Task: estimate the transition-state theory on HSE06-D3(BJ)//r2SCAN+rVV10 result for the reaction O-H* + RuCp2 → O-Ru(C5H5)* + CpH (RuCp2 = bis(cyclopentadienyl)ruthenium) at a full inhibitor layer of butylphosphonic acid (bound by BuPO3H2 + OH* → PC4H10O3* + H2O; 0.7 per nm²) on methylated amorphous SiO2 (a model of SiOCH), with 2.8 Si-CH3 and 1.4 OH per nm² (1.45 nm² cell, gas at 10 Pa) (remark: not checked against measurements; one patch of a glass that a learned potential made; the slab may have a lower form; with estimated vibrations).
Answer: log10 of net reaction events per site per second at 150 °C, disregarding competing reactions -26.0, log10 of net reaction events per site per second at 250 °C, disregarding competing reactions -20.2 and log10 of net reaction events per site per second at 350 °C, disregarding competing reactions -16.3